Simulation summary

Compound; System; Functional; Remark; Core-level N 1s binding-energy shift (relative to N bonded to 2 C and Zr in gaseous Zr(NEt2)4) [eV]; Initial-state part of the N 1s shift (relative to N bonded to 2 C and Zr in gaseous Zr(NEt2)4) [eV]; Final-state (screening) part of the N 1s shift (relative to N bonded to 2 C and Zr in gaseous Zr(NEt2)4) [eV]
α-cristobalite SiO2(101) with 4.9 Q³ silanols/nm²; "N atom (in C16H42N4Zr; bonded to H, 2 C and Zr; donating an H bond to O) of reacted Zr(NEt2)4 (turned into C16H42N4Zr (with H2 from the slab, on O)), surface coverage 0.61 nm⁻²"; r²SCAN ΔSCF on r²SCAN+rVV10 geometries; "not checked against measurements; other products may be lower"; 2.53; 2.73; -0.20